Calculations on an O atom (bonded to 3 Ga at 1.84 to 1.97 Å) in amorphous InGaZnO4 of low density (5.53 g/cm³) (defect-free, quenched sample 3) with r2SCAN with semicore states (remark: such values missed their lab check; a learned potential made the glass) yield a ¹⁷O QCC (C_Q) of 4.42 MHz.